crystal  case  theory  remark  result
bare InAs(110)  etch step *In + *AsH2 + HBr(g) → *In-Br + AsH3(g) (HBr turning AsH2 into AsH3; once the site has reacted with 2 HBr), 1.57 nm² cell  HSE06-D3(BJ)//r2SCAN+rVV10  its k-points omit Γ, so the gap may be too wide  calculated initial thin-slab band gap including surface states 2.03 eV; slab HOMO energy vs. vacuum before the reaction step -6.08 eV; lowest unoccupied level of the slab relative to the vacuum level before reaction -4.05 eV; calculated post-step slab gap (thin slab, incl. surface states, free of gaseous products) 1.92 eV; top of the slab's occupied states relative to vacuum at the end of the step, with any evolved gas removed -6.05 eV; lowest unoccupied energy level of the slab relative to vacuum after the reaction step and removal of any gaseous product -4.13 eV
chlorinated α-Al2O3(0001), with 5.1 terminal Cl and 5.1 bridging OH per nm²  reaction O-H* + InMe3 → O-InMe2* + CH4 (first ligand exchange), 1.37 nm² cell  r2SCAN+rVV10  -  calculated band gap of the thin slab before the reaction step (surface states included) 5.96 eV; calculated E<sub>LUMO</sub> − E<sub>HOMO</sub> of the thin slab after the step (surface states counted, any volatile product removed) 4.68 eV
amorphous Si2N2O with 1.7 NH2, 3.4 OH and 3.4 NH per nm²  etch step (*N)(*O)2Si(NH2) + HCl(g) → (*O)2SiCl(NH2) + *NH (HCl breaking the Si-N back bond), at the Si that starts bonded to O at 1.63, O at 1.64, N at 1.71 and N at 1.72 Å, whose 1.72 Å bond breaks, 1.18 nm² cell  HSE06-D3(BJ)//r2SCAN+rVV10  one patch of a glass that a learned potential made; one site of one small amorphous model; the surface is metastable, as it has a lower form  calculated initial thin-slab band gap including surface states 5.19 eV; slab HOMO energy vs. vacuum before the reaction step -6.25 eV; lowest unoccupied level of the slab relative to the vacuum level before reaction -1.06 eV
Ge(100)-(2×1), with one H on each dimer atom  etch step (*Ge)2GeBr2 → the surface without it + GeBr2(g) (GeBr2 leaving; once the site has reacted with 1 HBr), 1.28 nm² cell  HSE06-D3(BJ)//r2SCAN+rVV10  its k-points omit Γ, so the gap may be too wide  calculated initial thin-slab band gap including surface states 1.85 eV; slab HOMO energy vs. vacuum before the reaction step -5.41 eV; lowest unoccupied level of the slab relative to the vacuum level before reaction -3.57 eV; calculated post-step slab gap (thin slab, incl. surface states, free of gaseous products) 0.73 eV; top of the slab's occupied states relative to vacuum at the end of the step, with any evolved gas removed -5.23 eV; lowest unoccupied energy level of the slab relative to vacuum after the reaction step and removal of any gaseous product -4.50 eV